{"formula": "InSbSe", "sg": "Pnma, #62", "xc": "r²SCAN", "shear modulus [GPa]": 16, "Young's modulus [GPa]": 39}
{"formula": "NiZr3H", "sg": "Cmcm, #63", "xc": "r²SCAN", "volume [Å³/atom]": 16}
{"formula": "AlN", "sg": "F-43m", "xc": "r²SCAN", "lattice thermal conductivity along a at 300 K by the Boltzmann equation in r2SCAN [W/(m K)]": 312.83, "lattice thermal conductivity along b at 300 K by the Boltzmann equation in r2SCAN [W/(m K)]": 312.83, "lattice thermal conductivity along c at 300 K by the Boltzmann equation in r2SCAN [W/(m K)]": 312.83, "free path beyond which half of the heat is carried at 300 K by the Boltzmann equation in r2SCAN [nm]": 169.9, "mean lattice thermal conductivity with one isotope of each element at 300 K by the Boltzmann equation in r2SCAN [W/(m K)]": 313.16, "share of the heat-carrying phonons' scattering that is by four-phonon collisions at 300 K by the Boltzmann equation in r2SCAN [%]": 2.0, "measured": "AlN (2H, P63mc): thermal conductivity = 2.85 W/(cm K); AlN (P63mc): thermal conductivity = 2.5 W/(cm K) (single crystal, 300 K, grown by sublimation)"}
{"formula": "o-P2O5", "xc": "r2SCAN+rVV10", "magnetic moment [μB/atom]": 0.0}